Within r2SCAN, Ag2SnTe2Se (Cmc21) (temperature: 100) is found to have a c-axis κ_lat at 100 K from first-principles Boltzmann transport (r²SCAN) of 2.52 W m⁻¹ K⁻¹.
Within r2SCAN+rVV10, MgBeTe2 (I-42d) (temperature: 100) is found to have a c-axis κ_lat at 100 K from first-principles Boltzmann transport (r²SCAN) of 52.28 W m⁻¹ K⁻¹.
Within r2SCAN, LaSiTe3 (P2_1/c) (temperature: 100) is found to have a c-axis κ_lat at 100 K from first-principles Boltzmann transport (r²SCAN) of 2.29 W m⁻¹ K⁻¹.
CuAuS (Pbcm) (temperature: 100) was studied in r2SCAN, where its c-axis κ_lat at 100 K from first-principles Boltzmann transport (r²SCAN) equals 4.31 W m⁻¹ K⁻¹.
Within r2SCAN, ScInF6 (R-3) (temperature: 100) is found to have a c-axis κ_lat at 100 K from first-principles Boltzmann transport (r²SCAN) of 14.83 W m⁻¹ K⁻¹.